DFT results

Q: What does PBEsol+SOC give for tetragonal LaAgSb2 (space group P4/nmm) (remark: doubtful)?
A: The density of states within about 0.2 eV of the Fermi level is 0.261 states/eV per atom.